## thermal ALD of NbSi2 on Si-terminated NbSi2(10-12) from NbCp(CO)4, then SiH3CH3, doses: 10 Pa for 2 s then 100 Pa for 10 s, with 5 s purges
a mean-field microkinetic model on rev-vdW-DF2 (worse than guessing on published processes) results
remark: this model missed its lab check; the model has no sink for the precursor's carbon, so any that stays limits growth; saturation is unsure, as dense layers rebuild the surface; no growth of NbSi2, with solid Nb6C5 favoured; that may be false, as this functional puts deposition too far uphill
net growth per cycle of niobium at a deposition temperature of 100 °C: 0.00 atoms/nm²
net growth per cycle of silicon at a deposition temperature of 100 °C: 0.00 atoms/nm²